cubic Li3S4Sb [#217] by PBEsol -> V/N 19 A^3/atom
monoclinic O3S3Sc4 [#10], at 12 GPa by r²SCAN+D3(BJ) -> V/N 14 A^3/atom